Simulation summary

We ran MACE-MPA-0 (machine-learned potential) on Fe substituting for W in WP2 (Cmc21) (1 in 12) and found that its energy of substitution is 0.95 eV.
We ran MACE-MPA-0 (machine-learned potential) on Cu substituting for Ir in BaIr2 (P4332) (1 in 16) and found that its energy of substitution is 0.59 eV.